| compound | space group | theory | bulk modulus [GPa] |
|---|---|---|---|
| α-BeH2 | No. 72 | r²SCANh | 27 |